Simulation summary

formula; case; functional; remark; adsorption energy per adsorbate averaged over the adlayer, 1.0 per square nanometre, negative if bound [eV]; adsorption energy per adsorbate averaged over the adlayer, 3.0 per square nanometre, negative if bound [eV]; adsorption energy per adsorbate averaged over the adlayer, 6.0 per square nanometre, negative if bound [eV]
an adlayer of NO on Al-terminated NiAl(100); 1.0 nm² cell; r2SCAN+rVV10//rev-vdW-DF2; "not checked against measurements; may be too high, as it was run without spin"; -4.09; -3.98; -3.97